Task: estimate the PBE0-D3(BJ)//ωB97X-D3(BJ) result for the gas-phase dissociation IrCp(NH3) → IrCp + NH3 (remark: not checked against measurements).
Answer: bond dissociation energy at 0 K 1.60 eV

Q: What does scalar-relativistic MP2 give for a neutral Cr atom interacting with a neutral Ag atom in vacuum (lowest electronic state found, relative to the separated-atom limit) (remark: not checked against measurements)?
A: The pair potential V(r) at r = 2.4 Å is -1.195 eV.

Task: estimate the RPBE//r2SCAN+rVV10 result for the reaction Mg(hfac)* + Cl* → Mg vacancy + MgCl(hfac)(g) at a top Mg atom (originally bonded to 5 Cl) on MgCl$_2$(10-14) (in-plane supercell area: 1.56 nm2) (remark: not checked against measurements).
Answer: etch product desorption energy 0.89 eV

Q: What does HSE06 on r2SCAN+rVV10 geometries give for t-HfO$_2$:Mn (P42/nmc) with 6.25% Mn on the cation sublattice and 3.12% charge-compensating V_O on the O sublattice (zero stress, one Hf$_{30}$Mn$_2$O$_{62}$ special quasirandom structure (SQS)) (remark: not checked against measurements; the tetragonal cell is distorted, and is tetragonal only on average)?
A: The offset of the highest occupied level from that of the polar Pca2_1 phase, aligned at the anions is -0.20 eV and the ΔE$_C$ relative to the polar Pca21 phase (aligned at the anions) is 0.84 eV.

Task: estimate the HSE06 ΔSCF on r2SCAN+rVV10 geometries result for a C atom (in C3H11HfO6Ti; bonded to 3 H and O; one of 3 alike) of the adsorbed product of the step Hf-O-H* + Ti(OMe)4 → Hf-O-Ti(OMe)3* + MeOH (earlier: HfCl4 binds at O-H and loses Cl as HCl, then H2O replaces the grafted group's Cl with OH, releasing HCl (three times)) on α-cristobalite SiO$_2$(101) slab with single (Q3) silanols at a coverage of 4.9 nm⁻² (adsorbed at a surface density of 0.61 × 10¹⁴ per cm²) (remark: not checked against measurements; the product may have lower forms).
Answer: core-level C 1s binding-energy shift (relative to C bonded to 3 H and O in gaseous Ti(OMe)4) 0.64 eV

Task: estimate the a mean-field microkinetic model on optB88-vdW//rev-vdW-DF2 (worse than guessing on published processes) result for an AB-type thermal ALD process for Ru on Ru(0001) (A = Ru(acac)2(CO)$_2$, B = N$_2$O) (doses: 10 Pa for 2 s then 100 Pa for 10 s, with 5 s purges, acac: acetylacetonate) (remark: this model missed its lab check; the model has no sink for the precursor's carbon, so any that stays limits growth; no sign that the precursor is stable).
Answer: maximum deposition temperature within the ALD window, scanned from 50 to 400 °C 400 °C

Task: estimate the DD-r2SCAN result for the F interstitial ($\mathrm{F_{i}}$) in ZnGaInO$_4$ (P2/m) (cation-ordered phase, lowest-total-energy configuration at each defect charge) (remark: not checked against measurements).
Answer: relaxation volume for q = -1, E$_F$ at the VBM 5.9 Å^3, relaxation volume for q = -1, E$_F$ at the CBM 2.3 Å^3, biaxial strain coefficient of the formation energy ((001) plane, tensile strain positive) in charge state -1, Fermi energy at the valence-band maximum -211 meV/% and strain coefficient of the formation energy for uniaxial stress along [100], tension positive, charge state q = -1, E$_F$ = VBM -44 meV/%

Task: estimate the harmonic transition-state theory on optB88-vdW//rev-vdW-DF2 result for the reaction SiCl3N(C(CH3)(NCH3))(CH3)* → Me-amd* + SiCl3* on Co/Si-terminated CoSi(100) (Me-amd: N,N'-dimethylacetamidinate) (remark: the same calculation in rev-vdW-DF2 missed its lab check on barriers; a lower, chelated state may have been missed; DFT didn't follow the whole path).
Answer: log10 of the forward rate constant in s⁻¹ at 200 °C 9.4, log10 of the forward rate constant in s⁻¹ at 300 °C 9.9 and log10 of the forward rate constant in s⁻¹ at 400 °C 10.2

Task: estimate the r2SCAN+rVV10 result for a nonpolar o-phase (Pbcn) HfO$_2$ (100) film with 6 layers of metal ions and vacuum on both sides (indexed using lattice parameters 4.9, 5.7 and 5.2 Å, applied biaxial strain of -3%, nothing adsorbed) (remark: not checked against measurements; the film left that phase as it relaxed, and what it became depends on the search).
Answer: mean cation q$_{Bader}$ (cation layer 1 from the surface, two-face average) 2.58 e, mean cation q$_{Bader}$ (cation layer 2 from the surface, two-face average) 2.64 e and mean cation q$_{Bader}$ (cation layer 3 from the surface, two-face average) 2.65 e

Q: What does HISS + transition-state theory with a kT/h prefactor give for a Si dangling bond (backed by two O and one Si) near the interface of SiO2 on Si(110) (1.4 Å into the amorphous SiO2 from interface 1, total charge 0, reaction: Si-H + H′2 → Si-H′ + HH′) (remark: one path at one site in one model; the same calculation in HSE06 missed its lab check)?
A: The log10 of the ZPE-corrected forward rate constant in s⁻¹ at 125 °C is -14.2, the log10 of the ZPE-corrected forward rate constant in s⁻¹ at 400 °C is -2.9, the log10 k_−1 (k_−1 in s⁻¹, reverse step, ZPE-corrected) at 125 °C is -19.9 and the log10 k_−1 (k_−1 in s⁻¹, reverse step, ZPE-corrected) at 400 °C is -6.3.

Q: What does r2SCAN+rVV10 give for Nb on Mo's site in free-standing monolayer 2H-MoSe2 (remark: not checked against measurements)?
A: The ΔH$_f$ of the neutral defect from bcc Nb and bcc Mo is -0.48 eV.

Q: What does r2SCAN+rVV10 give for wurtzite AlN doped with 2.08% B on the cation sites (no applied stress, one quasirandom Al$_{47}$BN$_{48}$ supercell, single-domain homogeneous reversal by way of the h-BN-type structure) (remark: not checked against measurements)?
A: The polarisation switching barrier is 238.8 meV per formula unit and the energy offset of the reversed-polarization state from the starting state, without dopant migration is 0.0 meV per formula unit.

Q: What does HSE06-D3(BJ)//r2SCAN+rVV10 give for the reaction GeH3* + H* → GeH2* + H2(g) (elimination from an adsorbed fragment; the group's H leaves with the other site's H) at neighbouring atoms of two dimers in one row (Ge-GeH3 and Ge-H) on otherwise H-covered Ge(001)-2×1 (2.56 nm² cell) (remark: not checked against measurements; no saddle was found)?
A: The E$_{act}$ is 2.21 eV.

Task: estimate the r2SCAN+rVV10 result for one Pt atom on suspended graphene with a C mono-vacancy under 4% tensile biaxial strain (adsorbed state, 71-atom supercell of the sheet).
Answer: work function on the side with the atom 4.34 eV

Q: What does PBE0-D3(BJ)/SMD//B3LYP-D4 give for the aqueous cleavage of the Ge-O bond of GeCl3-OGeH3 (a cluster model of GeO2) by HF with H3O⁺ (3 further explicit waters, etchant at 1 mol/L, its parts already together, associative path) (remark: this method missed its lab check; the change with temperature is unreliable)?
A: The log10 of the per-bond transition state theory rate in s⁻¹ at 80 °C with 1 M preformed etchant complex is 3.2.

Task: estimate the B2GP-PLYP-D3(BJ)//ωB97X-D3(BJ) result for the gas-phase dissociative ionization e⁻ + dmap → CH2NMe2⁺ + MeCHO + 2 e⁻ (parent molecule: 1-dimethylamino-2-propoxyl radical) (remark: not checked against measurements).
Answer: thermochemical threshold at 0 K 5.29 eV

Q: What does PBEsol give for Ruddlesden-Popper Sr2TiO4 ((001) film at -3% biaxial strain, space group Cmce, the ideal Ruddlesden-Popper cell's axes a ≤ b) (remark: the same calculation in r2SCAN+rVV10 missed its lab check; r2SCAN+rVV10 missed a lab check of how strain shifts anatase's soft mode)?
A: The soft TO mode frequency for E ∥ a is 139 cm⁻¹, the soft-mode frequency (E ∥ b) is 139 cm⁻¹, the soft-mode wavenumber along c is 220 cm⁻¹, the soft-mode share of the a-axis lattice permittivity is 0.10, the soft-mode dielectric strength normalised to the sum over all polar phonons (E ∥ b) is 0.10 and the ratio of the soft-mode dielectric strength to the ionic permittivity along c is 0.36.

Q: What does r2SCAN+rVV10 give for the reaction Si-H* + ZrCl4 → Si-ZrCl3* + HCl (ligand exchange on a hydrogen-ended surface) on hydrogen-terminated Si(111) surface with one H atom bonded to each topmost Si (computational cell spanning 1.15 nm^2) (remark: its k-points omit Γ, so the gap may be too wide)?
A: The post-reaction slab LUMO (vs. vacuum, any volatile product removed) is -3.78 eV.

Q: What does HSE06 on r2SCAN geometries give for an In atom (neighbours O at 2.11, 2.11, 2.11, 2.23, 2.26 and 2.30 Å; nearest metal Ga at 3.02 Å; 5.13 Å from the defect) at an O vacancy (charge +1; the missing O was bonded to 2 In and 1 Ga; nearest metals Ga at 2.0 Å, In at 2.3 Å, In at 2.7 Å, Zn at 3.6 Å and Ga at 3.8 Å) in amorphous In-Ga-Zn-O (In:Ga:Zn = 10:1:1) (remark: a learned potential made the glass; this form is never the stable one in HSE06)?
A: The integrated s spin density within the atom's PAW sphere is 0.002 electrons, the p-projected spin density integrated over the atomic PAW sphere is 0.002 electrons and the l = 2 spin population in the atom's PAW augmentation sphere is 0.001 electrons.

Task: estimate the r2SCAN+rVV10 result for the C interstitial ($\mathrm{C_{i}}$) in wurtzite CdS (P6$_3$mc) (remark: the spin is unsure; a lower state may be missing).
Answer: μ_C in the PAW sphere at defect charge state q = +1 0.23 μB and μ_C in the PAW sphere at defect charge state q = 0 0.61 μB

Task: estimate the RPBE//r2SCAN+rVV10 result for the reaction Al* + 3 F* + Hhfac(g) → Al vacancy + AlF2(hfac)(g) + HF(g) at a top Al atom (originally bonded to 3 F and 3 O) on fluorinated α-Al2O3(0001), with 10.2 F per nm² (in a rebuilt form of the surface, 1.37 nm² cell) (remark: r2SCAN+rVV10 missed its lab check on which materials etch; the starting site has a lower form; the surface has many rebuilt forms, and lower ones may exist).
Answer: energy of the overall reaction per atom removed 2.19 eV

Task: estimate the r2SCAN+rVV10 result for the etch step *Cu + *Cl → CuCl(g) (the Cu is an adatom, and takes Cl from the terrace) on (111) surface of copper carrying 1.1 Cl per nm² on the terrace (in-plane supercell area: 0.88 nm2).
Answer: ΔZPE‡ -0.01 eV and ΔZPE for the step to the separated products -0.03 eV

Task: estimate the r2SCAN + Kubo-Greenwood on PBEsol geometries result for Ni lattice sites left vacant at random in Ni$_3$Si (Pm-3m) (8% of Ni sites, equivalent to 5.8 per 100 total lattice sites, no thermal vibrations, isotropic average) (remark: not checked against measurements; the extrapolation to zero broadening is over 20% unsure; may be somewhat high, as the method gives the perfect crystal a resistivity too; the host has few or slow carriers, so it may be off severalfold).
Answer: residual electrical resistivity 184 micro-ohm cm and concentration-normalised residual resistivity of the defects 32 μΩ cm per % of sites

Task: estimate the RPBE-D3//r2SCAN+rVV10 result for AlMe3 adsorbed on 4H-SiC(0001), with one H on each top Si atom (coverage 1.02 × 10¹⁴ cm⁻², molecular state) (remark: not checked against measurements; counts from the monomer, though the vapour can be largely dimers).
Answer: adsorption energy, negative when adsorption is favourable -0.39 eV

Q: What does rev-vdW-DF2 give for the reaction NH3* → NH2* + H* on Si-terminated HfSi(210) (axes b < c < a) (remark: not checked against measurements)?
A: The reaction energy for separately adsorbed reactants and products is 0.23 eV.

Task: estimate the RPBE//r2SCAN+rVV10 result for the reaction Al* + 3 F* + Zn(C2H5)2(g) → Al vacancy + AlF2(C2H5)(g) + ZnF(C2H5)(g) at a top Al atom (originally bonded to 5 F) on five-coordinate site of α-AlF$_3$(01-12) (in-plane supercell area: 1.92 nm2) (remark: r2SCAN+rVV10 missed its lab check on which materials etch).
Answer: energy of the overall reaction per atom removed 3.70 eV

Task: estimate the optB88-vdW//rev-vdW-DF2 result for the CH$_2$C(CH$_2$)C(CH$_2$)CH$_2$_ads → CH$_2$C(CH)C(CH$_2$)CH$_2$_ads + H_ads step on the Ru/Si-terminated surface of CsCl-type RuSi(110) (remark: the same calculation in rev-vdW-DF2 missed its lab check).
Answer: reaction barrier measured from the adsorbed reactant 1.03 eV

Q: What does optB88-vdW on rev-vdW-DF2 geometries give for an ordered monolayer of the sulfonic acid C8H18O3S (R-SO3H → RSO3* + H*, R = octyl, H* on a surface anion) on bare (001) surface of the monoclinic polymorph of WO$_3$ (remark: this kind of calculation missed its lab check; at one density or more, protons moved, so the layer isn't quite the equation's product)?
A: The more stable of the coverages 1.84 and 3.69 by energy per molecule is 3.69 molecules/nm².

Q: What does transition-state theory on optB88-vdW//r2SCAN+rVV10 give for the reaction MoO2Cl2 → MoO2Cl* + Cl* at a full inhibitor layer of 3-hexyne (bound by hexyne → C6H9* + ½ H2; 3.4 per nm²) on bare W(110) (1.48 nm² cell, gas at 10 Pa) (remark: not checked against measurements; from a constrained structure, not a true saddle; the product can fall back, so it assumes a further step that takes 1 s; the top may be a constrained point on the way into the layer; with estimated vibrations)?
A: The log10 of the site-normalised net rate (s⁻¹) at 250 °C, parallel reactions not considered is -2.2, the log10 of the site-normalised net rate (s⁻¹) at 400 °C, parallel reactions not considered is -4.8 and the log10 of the site-normalised net rate (s⁻¹) at 550 °C, parallel reactions not considered is -6.5.

Task: estimate the PBE0-D3(BJ)//ωB97X-D3(BJ) result for the gas-phase protolysis ZnCl2 + HI → ZnClI + HCl (remark: the same calculation in ωB97M-V missed its lab check on activation energies).
Answer: activation enthalpy at 298 K relative to the separated reactants on the singlet surface -14.9 kJ/mol

Task: estimate the ωB97M-V/SMD//B3LYP-D4 result for the second transition state in the aqueous oxidation of the Si-C bond of Si(OH)3-CH2SiH3 (a cluster model of SiC or SiCO) by peracetic acid (3 further explicit waters, etchant at 1 mol/L, multistep oxidation; at this point: C-O forms, Si-C breaks, O-O breaks and 3 H transfers) (remark: probably too high, as this functional overestimates saddles with a long O-O bond).
Answer: WBI(Si–C_leaving) 0.46, IAO charge on the central Si atom 1.83 e and net atomic charge of the leaving C from IAO population analysis -0.97 e

Task: estimate the B2GP-PLYP-D3(BJ)//ωB97X-D3(BJ) result for the gas-phase dissociation Si(NH2)(OMe)2 → Si(NH2)(OMe) + OCH3 (remark: not checked against measurements).
Answer: bond dissociation energy at 0 K 2.82 eV